Simulation summary

Compound, System, Theory, Remark, "Ir 4f7/2 binding energy (referenced to the Fermi level, calibrated to one measured line) [eV]", ΔBE(Ir 4f7/2) vs. the substrate peak [eV], Initial-state component of the Ir 4f7/2 binding energy shift with respect to the substrate line [eV], Final-state relaxation term in BE(Ir 4f7/2) − BE(substrate Ir 4f7/2) [eV]
Ir(111) (clean surface), "surface Ir atom (bonded to 9 Ir, and to Cl and W of the adsorbate; 0.1 Å above the adsorbate-free surface's top heavy atom; one of 2 alike) beside intact adsorbed WCl5, coverage 0.98 per nm²", r²SCAN ΔSCF on r²SCAN+rVV10 geometries, "its lab check passed, but had no case like this", 60.61, -0.20, -0.36, 0.16